Computed values

Within DFT-LDA, MgInSiN3 in Cc is found to have an effective mass of electrons of 0.30 mₑ.
Within vdW-DF-C09, MgZnGeSiO6 in Cc is found to have an effective mass of electrons of 0.38 mₑ.